Computed values

rev-vdW-DF2 gives ZrCl2 adsorbed on Si-terminated ZrSi2(021) (axes c < a < b) a minimum adsorbate–surface Zr–Si distance of 2.62 Å, a d_min(Zr_ads-Zr_surf) of 3.41 Å, a minimum adsorbate–surface Cl–Zr distance of 2.80 Å and a longest zirconium-chlorine bond length in the adsorbate of 2.46 Å.